Calculated properties

adlayer of atomic Sc on Sc/Si-terminated ScSi(010) (axes c < a < b), in-plane cell area 1.16 nm² by rev-vdW-DF2 => work function at a coverage of 0.9 per nm² 3.05 eV, Bader net charge per adsorbed species (mean) at 0.9/nm² 0.19 e, work function at a coverage of 6.9 per nm² 2.96 eV, Bader net charge per adsorbed species (mean) at 6.9/nm² 0.38 e
initially bare Mo(110), after adsorbing 1.2 Cl per nm², 0.84 nm² cell by r²SCAN+rVV10 (remark: this method missed its lab check on level shifts) => work function (WF) 4.60 eV, work function change upon surface modification -0.06 eV
W (Im3̄m, no. 229), freestanding 0.48-nm-thick (100)-oriented thin film, 3-layer slab by RPBE on rescaled r²SCAN geometries (remark: this method missed its lab check on elements' work functions) => WF 3.94 eV
an adlayer of C2H5 on Ir(111), 1.03 nm² cell by rev-vdW-DF2 => work function at a coverage of 1.0 per nm² 5.36 eV, Bader net charge per adsorbed species (mean) at 1.0/nm² -0.06 e, work function at a coverage of 1.9 per nm² 5.08 eV, Bader net charge per adsorbed species (mean) at 1.9/nm² -0.08 e, work function at a coverage of 2.9 per nm² 4.87 eV, Bader net charge per adsorbed species (mean) at 2.9/nm² -0.09 e
NiSi (Pnma, no. 62), free-standing wire, 1.09 nm across and running along [100],, 40 atoms/cell, cell formula Ni₂₀Si₂₀ by RPBE on rescaled r²SCAN geometries (remark: this method missed its lab check on elements' work functions; partly reconstructed from the ideal cut) => WF 4.58 eV
initially bare RuAl(110), after adsorbing 8.0 H per nm², 1.00 nm² cell by RPBE//r²SCAN+rVV10 (remark: r2SCAN+rVV10 missed its lab check on level shifts; r2SCAN+rVV10's magnetism here may be an artefact) => work function (WF) 4.71 eV, work function change upon surface modification 0.13 eV
an adlayer of TiCp on Si-terminated TiSi(210) (axes b < c < a), 1.95 nm² cell by rev-vdW-DF2 => work function at a coverage of 3.6 per nm² 3.57 eV, Bader net charge per adsorbed species (mean) at 3.6/nm² 0.40 e
NH adlayer on the Si-terminated (101̄1) surface of hexagonal MoSi₂, in-plane cell area 1.07 nm² by rev-vdW-DF2 (remark: the surface itself rearranges) => work function at a coverage of 13.1 per nm² 3.10 eV, Bader net charge per adsorbed species (mean) at 13.1/nm² -1.44 e, work function at a coverage of 15.9 per nm² 3.12 eV, Bader net charge per adsorbed species (mean) at 15.9/nm² -1.45 e